Simulation summary

Within r2SCAN+rVV10, CoAgAl<sub>2</sub> (P4/mmm) (lattice fixed to that of CoCuAl<sub>2</sub>) is found to have a density of states within about 0.2 eV of the Fermi energy of 0.229 states/eV per atom, an average band velocity magnitude at E<sub>F</sub> of 8.914 10⁵ m/s, a spin polarization near the Fermi level of 8.93 % and a maximum atom-resolved spin moment of 0.746 μB.

Within DFT (PBE), BaPb<sub>2</sub>Zr<sub>3</sub>O<sub>9</sub> (Amm2) is found to have a formation energy from the elements of -2.75 eV atom⁻¹.

Within mBJ, CrTaO<sub>4</sub> (I4<sub>1</sub>md) (under biaxial strain of +3% in the (001) plane) is found to have a magnetization M of 0.50 μ_B/atom.

Within DFT (LDA), In2Ga2N3As (Pmm2) is found to have a V/N of 15.6 Å^3/atom.

Within MACE-MPA-0 (machine-learned potential), ordered Ba<sub>0.5</sub>Sr<sub>0.5</sub>HfO<sub>3</sub> (Imm2) (at 20 gigapascals) is found to have a V/N of 13.0 Å^3/atom.

ordered Hg<sub>0.5</sub>Zn<sub>0.5</sub>S (P6<sub>3</sub>mc) (+0.8% uniaxial strain parallel to [11-20]) was studied in MACE-MPA-0+D3(BJ) (machine-learned potential), where its V/N equals 22.6 Å^3/atom.

GaAlPAs (Pmm2) was studied in WC, where its electron effective mass equals 0.31 m_0.

Within DFT (PBEsol), Rb<sub>3</sub>Ag<sub>3</sub>Bi<sub>2</sub> (P-6m2) is found to have a V/N of 34.2 Å^3/atom.